DFT results

PET-OMat-S (machine-learned potential) gives HfTiTa4 (F-43m) a heat of formation of 0.17 eV/atom.
r2SCAN predicts that La4P3Se (I4/mmm) has a heat of formation of -1.99 eV/atom.
TM gives cubic BiSnAg (F$\bar{4}$3m, cubic) a heat of formation of 0.04 eV/atom.
HSE06 predicts that trigonal Bi$_2$Cu$_2$LaBa (P$\bar{3}$m1, trigonal) has a heat of formation of -0.73 eV/atom.
RPA@r2SCAN predicts that cubic OsVLiGe (F$\bar{4}$3m, cubic) has a heat of formation of -0.31 eV/atom.
LDA predicts that orthorhombic In$_2$CaTe$_4$ (Cccm, orthorhombic) has a heat of formation of -0.67 eV/atom.
MS2 gives trigonal ZrIn$_2$Cl$_6$ (P$\bar{3}$m1, trigonal) (remark: doubtful: it includes the strain energy of another functional's geometry) a heat of formation of -1.46 eV/atom.
MACE-MPA-0 (machine-learned potential) predicts that tetragonal GaCa$_5$ (P4/mmm, tetragonal) has a heat of formation of -0.16 eV/atom.
PBEsol predicts that tetragonal AlScBeSe$_4$ (I$\bar{4}$, tetragonal) has a heat of formation of -0.98 eV/atom.
HSE06 gives rhombohedral LaLiNBr (R3m, rhombohedral) (remark: doubtful: it includes the strain energy of another functional's geometry) a heat of formation of -1.52 eV/atom.
PBEsol gives trigonal SrSWO$_6$ (P3, trigonal) a heat of formation of -2.12 eV/atom.
MACE-MPA-0 (machine-learned potential) gives rhombohedral CaSb$_2$HfO$_6$ (R3, rhombohedral) a heat of formation of -2.46 eV/atom.
r2SCAN gives LiScCuAl (F-43m) a heat of formation of -0.40 eV/atom.
PET-OMat-S (machine-learned potential) predicts that cubic CuMo$_3$ (Pm$\bar{3}$n, cubic) has a heat of formation of 0.19 eV/atom.
OFR2 gives hexagonal Cu$_2$Sc (P6/mmm, hexagonal) a heat of formation of -0.20 eV/atom.
WC predicts that cubic Al$_2$PtRh (Fm$\bar{3}$m, cubic) (remark: doubtful: it includes the strain energy of another functional's geometry) has a heat of formation of -0.99 eV/atom.
PBEsol predicts that tetragonal RuHf$_4$ (I4/m, tetragonal) has a heat of formation of -0.27 eV/atom.
LDA predicts that cubic Co$_4$V$_4$SiGe$_3$ (P$\bar{4}$3m, cubic) has a heat of formation of -0.54 eV/atom.
HSE06 predicts that BaPd2Ag4 (I4/mmm) has a heat of formation of -0.24 eV/atom.
PBEsol predicts that rhombohedral B$_4$AlPSb$_4$ (R3m, rhombohedral) has a heat of formation of 0.34 eV/atom.
HSE06+D3(BJ) predicts that rhombohedral NbBTe (R$\bar{3}$m, rhombohedral) has a heat of formation of -0.74 eV/atom.
r2SCAN predicts that ScPdAuZn (F-43m) has a heat of formation of -0.72 eV/atom.
r2SCAN gives tetragonal Fe$_2$Ba$_3$S$_6$ (I4/mmm, tetragonal) (remark: not the ground state) a heat of formation of -1.57 eV/atom.
PET-OMAD-S (machine-learned potential) predicts that rhombohedral ordered PbS$_{0.75}$Se$_{0.25}$ (R3m, rhombohedral) has a heat of formation of -0.40 eV/atom.